First-principles data

We ran PET-OMat-S (machine-learned potential) on Nb6NiGa (Pm-3) (remark: without LO-TO splitting) and found that its highest zone-center phonon is 264 cm-1. We ran r²SCAN on Na2RbSe4Ta (I-42m, no. 121) (pressurized to 2 GPa) and found that its lattice constant a is 7.419 Å, its lattice constant c is 8.489 Å, its density is 4.465 g/cm³, its mean distance to the nearest neighbour is 2.638 Å, its shortest distance from Na to its first shell of neighbours is 2.813 Å and its longest distance from Na to its first shell of neighbours is 2.813 Å. When CaPtSn2Si (I4mm) is calculated with PBEsol, the volume is 22.3 Å³/atom. When Hg2S5SeZn4 (R3m, no. 160) ((0001) in-plane biaxial strain of +2%, no out-of-plane cell relaxation) is calculated with LDA, the calculated smallest direct gap is 0.412 eV. We ran r²SCAN on Fe4Re (I4/mmm, no. 139) and found that its magnetic moment is 1.96 μB/atom. When MgIrZn (Imma) is calculated with r²SCAN, the lattice constant a is 4.906 Å, the lattice constant b is 5.530 Å, the lattice constant c is 6.916 Å, the density is 9.978 g/cm³ and the mean distance to the nearest neighbour is 2.615 Å. When As2Ga2MgO7 (R32, no. 155) is calculated with MACE-MPA-0 (machine-learned potential) (remark: without LO-TO splitting), the highest zone-center phonon is 892 cm-1. When C2NbTa2V (Pm, no. 6) is calculated with PBEsol, the resistivity at 300 K is 27.1 μΩ cm. We ran HSE06 on Cd3HgSeTe3 (R3m, no. 160) and found that its formation energy is -0.54 eV/atom. We ran SevenNet-l3i5 (machine-learned potential) on Ca2Ga3SiY6 (I4mm, no. 107) (remark: doubtful: it relaxed to a cell whose proportions differ from the given one's by over 8%) and found that its formation energy is -0.43 eV/atom. We ran PBEsol on Li2S2ScSe2Tl (P1, no. 1) and found that its mean electronic relative permittivity is 6.150 and its long-wavelength refractive index (mean over directions) is 2.480. We ran PBEsol on SrMgNiGa (R3m) and found that its elastic Debye temperature is 269.7 K. We ran WC on D019 InNi3 ((11-20) plane strained biaxially by +4.5%) and found that its density of states within about 0.2 eV of the Fermi level is 1.222 states/eV per atom, its spin polarisation near the Fermi level is -37.84 % and its largest spin moment on one atom is 0.196 μB. We ran PBEsol on niobium gallium carbide (Nb2GaC) (R-3m, no. 166) and found that its resistivity at 300 K is 24.6 μΩ cm. We ran PBEsol+SOC on platinum ditelluride (PtTe2) (P-3m1, no. 164) ((0001) plane strained biaxially by -2.4%) (remark: doubtful: it relaxed to a cell whose proportions differ from the given one's by over 8%) and found that its lowest optical phonon at the zone centre (negative if imaginary) is 110.5 cm⁻¹. When CdPbSn2Te4 (P2/m, no. 10) ([001] axis strained uniaxially by -0.8%) is calculated with r²SCAN, the volume is 31.8 Å³/atom.